Simulation summary

| crystal | system | theory | remark | H binding energy (positive if bound) relative to interstitial H 1.8 Å into amorphous Si3N4, Fermi level at the VBM of GaN [eV] |
|---|---|---|---|---|
| N dangling bond back-bonded to two Si with H added, near the interface of Si3N4 with the polar faces of GaN | interface 1, GaN (0001) (Ga face)/amorphous Si3N4, d = 5.3 Å into the Si3N4 | HSE | one site in one model; a lower structure may be missing; a form with H as a separate proton is probably lower; not checked against measurements | -3.09 |